| Crystal | Space group | Case | Theory | Remark | Result |
|---|---|---|---|---|---|
| YAg3 | Fm-3m, No. 225 | keeping the YCd3 lattice | PBE | - | ⟨dNN⟩ 3.116 Å; average nearest-neighbor distance at the 8-coordinate Ag site 3.116 Å |
| FeB-type ZrSi | - | shear strain of +2.25% between the [010] and [100] directions | PBEsol | - | ⟨dNN⟩ 2.569 Å; shortest Zr–neighbor distance in the first coordination shell 2.690 Å; first-shell Zr bond distance (max.) 2.903 Å |
| Ta6NbC7 | Immm, No. 71 | +2% equibiaxial strain in (010), other strain components zero | r2SCAN | - | ⟨dNN⟩ 2.235 Å; shortest Ta–neighbor distance in the first coordination shell 2.235 Å; first-shell Ta bond distance (max.) 2.286 Å |
| HfTi3O8 | Immm | +3.6% biaxial strain in the (001) plane, other dimensions held | r2SCAN | - | ⟨dNN⟩ 2.008 Å; shortest Ti–neighbor distance in the first coordination shell 1.990 Å; first-shell Ti bond distance (max.) 2.064 Å |
| Zr4Si5P3 | Pm | on the lattice of Zr4As5P3 | LDA | - | ⟨dNN⟩ 2.582 Å; mean first-shell distance ⟨R⟩ for the Si site 2.710 Å |
| berlinite (AlPO4) | - | -2.4% (11-20) biaxial strain | r2SCAN | doubtful | ⟨dNN⟩ 1.558 Å; relative change in the (11-20) interplanar spacing 1.077 % |
| WS2 | - | sheet, +0.75% biaxial strain in its plane | r2SCAN | - | ⟨dNN⟩ 2.415 Å; vertical height h between the lowest and highest atoms 3.102 Å; shortest W–neighbor distance in the first coordination shell 2.415 Å; first-shell W bond distance (max.) 2.415 Å |
| Li2GeMoO6 | R-3, No. 148 | shear strain of +3% between the [11-20] and [1-100] directions | PBEsol | - | ⟨dNN⟩ 1.903 Å; shortest O–neighbor distance in the first coordination shell 1.875 Å; first-shell O bond distance (max.) 1.985 Å |